First-principles data

Formula; Space group; Case; Method; Remark; Result
In2AlAs3; I-4m2; -; r²SCAN+rVV10 and r²SCAN; -; "largest shear thickness coupling k2 0.0 %; largest clamped film e31f 0.05 C/m²; largest harvesting figure 0 GPa"
RbFe2F6; Pnma; -; r²SCAN+U; -; "highest phonon frequency 581 cm-1; mean phonon frequency 246 cm-1; Debye temperature of the mean phonon frequency 472 K; widest phonon gap 0 cm-1; zero point energy 45.8 meV/atom; isochoric specific heat at 298 K 0.624 J/(g K)"
ordered Ba0.5Sr0.5TiO3; P4/mmm; valence-band holes; HSE06 with spin–orbit coupling; -; "Seebeck coefficient at 300 K (doping 1e+18 per cm³) 721 μV/K; Seebeck coefficient at 300 K (doping 1e+19 per cm³) 523 μV/K; Seebeck coefficient at 300 K (doping 1e+20 per cm³) 328 μV/K; Seebeck coefficient at 300 K (doping 1e+21 per cm³) 149 μV/K"
TmPdAs; Pnma; valence-band holes; r²SCAN with spin–orbit coupling; The undoped crystal's own electrons and holes change the coefficient by 10 μV/K or more up to 10¹⁹ per cm³ at 300 K, up to 10²⁰ at 600 K and up to 10²⁰ at 900 K, and the second set's often at heavier doping and lower temperature too. Those values, of which some even have their sign reversed, hang on the gap, and on giving electrons and holes the same relaxation time. r2SCAN usually makes a gap too narrow. In the DFT code and without spin-orbit coupling, HSE06 gives these bands no gap; "highest power factor over relaxation time (300 K) 6.3 ×10¹⁰ W/(m K² s); highest power factor over relaxation time (600 K) 6.6 ×10¹⁰ W/(m K² s); highest power factor over relaxation time (900 K) 7.0 ×10¹⁰ W/(m K² s)"